{"compound": "VIrAl2", "space_group": "P4/mmm", "method": "r²SCAN", "average QTAIM atomic volume of V [Å³]": 14.6, "average QTAIM atomic volume of Ir [Å³]": 25.1, "average QTAIM atomic volume of Al [Å³]": 8.5}
{"compound": "MgPd5Ga", "space_group": "P4/mmm", "method": "r²SCAN", "average QTAIM atomic volume of Mg [Å³]": 5.5, "average QTAIM atomic volume of Pd [Å³]": 18.8, "average QTAIM atomic volume of Ga [Å³]": 11.2}
{"compound": "CoIr₃", "space_group": "No. 123", "method": "r²SCAN", "average QTAIM atomic volume of Co [Å³]": 9.7, "average QTAIM atomic volume of Ir [Å³]": 14.7}
{"compound": "KCu4AsS4", "space_group": "P21", "method": "r²SCAN", "average QTAIM atomic volume of K [Å³]": 21.0, "average QTAIM atomic volume of Cu [Å³]": 13.9, "average QTAIM atomic volume of As [Å³]": 19.7, "average QTAIM atomic volume of S [Å³]": 24.4}
{"compound": "P₃Sr", "space_group": "No. 12", "method": "r²SCAN", "average QTAIM atomic volume of Sr [Å³]": 19.2, "average QTAIM atomic volume of P [Å³]": 23.5}
{"compound": "AmBaCaO₆Sb", "space_group": "No. 15", "method": "r²SCAN", "average QTAIM atomic volume of Ba [Å³]": 22.0, "average QTAIM atomic volume of Ca [Å³]": 13.4, "average QTAIM atomic volume of Am [Å³]": 17.3, "average QTAIM atomic volume of Sb [Å³]": 9.1, "average QTAIM atomic volume of O [Å³]": 14.4}
{"compound": "Cl₉K₃Mn₂Tl", "space_group": "No. 164", "method": "r2SCAN+U+rVV10", "average QTAIM atomic volume of K [Å³]": 24.1, "average QTAIM atomic volume of Tl [Å³]": 22.6, "average QTAIM atomic volume of Mn [Å³]": 10.6, "average QTAIM atomic volume of Cl [Å³]": 32.3}
{"compound": "O₂Si", "space_group": "No. 1", "method": "r²SCAN", "average QTAIM atomic volume of Si [Å³]": 2.7, "average QTAIM atomic volume of O [Å³]": 18.9}
{"compound": "O₁₂Y₄Zr₃", "space_group": "No. 1", "method": "r²SCAN", "average QTAIM atomic volume of Y [Å³]": 12.3, "average QTAIM atomic volume of Zr [Å³]": 10.3, "average QTAIM atomic volume of O [Å³]": 14.1}
{"compound": "BeGa₂I₄", "space_group": "No. 8", "method": "r2SCAN+rVV10", "average QTAIM atomic volume of Be [Å³]": 2.7, "average QTAIM atomic volume of Ga [Å³]": 25.8, "average QTAIM atomic volume of I [Å³]": 46.1}
{"compound": "Nb₁₃Ru₃", "space_group": "No. 38", "method": "r²SCAN", "average QTAIM atomic volume of Nb [Å³]": 16.5, "average QTAIM atomic volume of Ru [Å³]": 19.8}
{"compound": "C₁₀H₁₀MnN₈O₆", "space_group": "No. 2", "method": "r2SCAN+rVV10", "average QTAIM atomic volume of Mn [Å³]": 10.5, "average QTAIM atomic volume of C [Å³]": 7.1, "average QTAIM atomic volume of O [Å³]": 17.5, "average QTAIM atomic volume of N [Å³]": 13.7, "average QTAIM atomic volume of H [Å³]": 3.7}